When zinc at the Σ17 (530) symmetric grain boundary with tilt axis [001] in body-centred cubic molybdenum (areal solute density 1.15 atoms/nm²) is calculated with r²SCAN (remark: this method missed its lab check), the most negative segregation energy among the sites, from the most stable site in bulk Mo (negative = attractive) is -0.55 eV.